## aqueous cleavage of the Si-C bond of Si(OH)2-CH2 in the ring Si(OH)2CH2(SiH2CH2)2 (a cluster model of SiC or SiCO) by HF2⁻, 3 added explicit waters, c(etchant) = 1 mol/L, along the associative path
ωB97M-V/C-PCM//B3LYP-D4 results
remark: this method missed its lab check
Δ‡G at 25 °C (greatest increase from the reactants or any preceding local minimum): 150.4 kJ mol⁻¹
log10 of the Eyring rate constant per bond (s⁻¹) at 25 °C and 1 M etchant: -13.6

## aqueous cleavage of the Si-As bond of SiH2(OH)-AsH2 (a cluster model of arsenic-doped silicon) by acid hydrolysis with H3O⁺, 3 added explicit waters, c(etchant) = 1 mol/L, along the associative path
ωB97M-V/C-PCM//B3LYP-D4 results
remark: this method missed its lab check; probably too high, as the hydronium must stay beside the bond
Δ‡G at 25 °C (greatest increase from the reactants or any preceding local minimum): 94.6 kJ mol⁻¹
log10 of the Eyring rate constant per bond (s⁻¹) at 25 °C and 1 M etchant: -3.8

## the aqueous cleavage of the Si-N bond of Si(OSiH3)(NH2)2-NHSiH3 (a cluster model of silicon oxynitride) by HF with H3PO4, 3 further explicit waters, etchant at 1 mol/L, its parts already together, an alternative to the lowest path found, associative path
LC-ωPBE-D3(BJ)/SMD//B3LYP-D4 results
remark: this method missed its lab check; ωB97M-V's Si-N barriers are far below those from measured etch rates
Δ‡G at 25 °C (greatest increase from the reactants or any preceding local minimum): 49.7 kJ mol⁻¹

## reaction SiF3-OTi(OH)3 + H2O (aqueous Si–O cleavage, Ti silicate cluster model), 3 additional explicit water molecules, pure water, associative pathway, not the lowest one found
ωB97M-V/C-PCM//B3LYP-D4 results
remark: this method missed its lab check; the metal has fewer neighbors than in many solids, so may react far more easily than its film; the metal may hold too few waters; forms with a further bridge, which can be much lower, were left out
Δ‡G at 25 °C (greatest increase from the reactants or any preceding local minimum): 57.2 kJ mol⁻¹

## aqueous-phase Si–N bond scission by F⁻/NH4⁺ in the SiN_x model cluster SiH(OH)2-NHSiH3, 1 M pre-complexed etchant, +3 explicit H2O, associative route
ωB97M-V/C-PCM//B3LYP-D4 results
remark: this method missed its lab check; ωB97M-V's Si-N barriers are far below those from measured etch rates
Δ‡G at 25 °C (greatest increase from the reactants or any preceding local minimum): 52.0 kJ mol⁻¹
log₁₀(k_TST/s⁻¹) per bond (25 °C, [preassociated etchant] = 1 M): 3.7

## Si-H bond of Si(SiH3)(OH)2-H, a model cluster for silicon, oxidized by aqueous H2O2 in the presence of NH3, stepwise oxidation by 1 molar preassociated etchant with 3 added explicit waters
PBE0-D3(BJ)/SMD//B3LYP-D4 results
remark: this method missed its lab check
Δ‡G at 25 °C (greatest increase from the reactants or any preceding local minimum): 57.4 kJ mol⁻¹
log₁₀(k_TST/s⁻¹) per bond (25 °C, [preassociated etchant] = 1 M): 2.7

## Al silicate Si-O scission by F⁻(aq) (cluster model SiF3-OAl(OH)2(H2O)), 3 added explicit waters, c(etchant) = 1 mol/L, associative path instead of the lowest path located
ωB97M-V/C-PCM//B3LYP-D4 results
remark: this method missed its lab check; the metal has fewer neighbors than in many solids, so may react far more easily than its film; the metal may hold too few waters; forms with a further bridge, which can be much lower, were left out
Δ‡G at 25 °C (greatest increase from the reactants or any preceding local minimum): 38.6 kJ mol⁻¹

## SiH3-SiH3 + F⁻ in water, Si-Si bond cleavage (cluster model of silicon), 2 added explicit waters, c(etchant) = 1 mol/L, along the associative path
ωB97M-V/SMD//B3LYP-D4 results
remark: this method missed its lab check; rough, as its top isn't a saddle
Δ‡G at 25 °C (greatest increase from the reactants or any preceding local minimum): 71.1 kJ mol⁻¹
log10 of the Eyring rate constant per bond (s⁻¹) at 25 °C and 1 M etchant: 0.3
log_10 of the second-order transition-state theory rate constant per bond in M⁻¹ s⁻¹ (25 °C, dilute limit): 0.3

## aqueous Ga-As scission with HCl as the etching species (Ga(OH)2(H2O)-AsH2 cluster for GaAs), +3 explicit H2O, [preassociated etchant] = 1 M, direct path, no adduct, not the lowest found
r2SCAN-D4/SMD//B3LYP-D4 results
remark: this method missed its lab check; the metal has fewer neighbors than in many solids, so may react far more easily than its film; the metal may hold too few waters; ωB97M-V's barriers on metals are below measured ones
Δ‡G at 25 °C (greatest increase from the reactants or any preceding local minimum): 76.6 kJ mol⁻¹

## aqueous Zr-O scission with H3PO4 as the etching species (Zr(OH)3-OZr(OH)3 cluster for ZrO2), 4 additional explicit waters, etchant concentration 1 mol/L, via initial coordination of the entering group to the metal
ωB97M-V/SMD//B3LYP-D4 results
remark: this method missed its lab check; a lower path may exist; the metal has fewer neighbors than in many solids, so may react far more easily than its film; the metal may hold too few waters; ωB97M-V's barriers on metals are below measured ones; forms with a further bridge, which can be much lower, were left out
ΔG‡(25 °C, largest rise from reactants or any earlier minimum, incl. off-path): 58.9 kJ mol⁻¹
log10 of the Eyring rate constant per bond (s⁻¹) at 25 °C and 1 M etchant: 2.5

## the aqueous oxidation of the Ge-Si bond of Ge(SiH3)2(OH)-SiH3 (a cluster model of SiGe) by H2O2 with HCl, 3 further explicit waters, etchant at 1 mol/L, its parts already together, multistep oxidation
r2SCAN-D4/SMD//B3LYP-D4 results
remark: this method missed its lab check; ωB97M-V's barriers for Ge and SiGe are far above those from measured etch rates
Δ‡G at 25 °C (greatest increase from the reactants or any preceding local minimum): 68.8 kJ mol⁻¹
log₁₀(k_TST/s⁻¹) per bond (25 °C, [preassociated etchant] = 1 M): 0.7

## the aqueous cleavage of the Zr-O bond of ZrF3-OZr(OH)3 (a cluster model of ZrO2) by HF with H3O⁺, 3 further explicit waters, etchant at 1 mol/L, its parts already together, a path on which the metal first binds the new group
LC-ωPBE-D3(BJ)/SMD//B3LYP-D4 results
remark: this method missed its lab check; the metal has fewer neighbors than in many solids, so may react far more easily than its film; the metal may hold too few waters; ωB97M-V's barriers on metals are below measured ones; forms with a further bridge, which can be much lower, were left out
Δ‡G at 25 °C (greatest increase from the reactants or any preceding local minimum): 43.3 kJ mol⁻¹
log₁₀(k_TST/s⁻¹) per bond (25 °C, [preassociated etchant] = 1 M): 5.2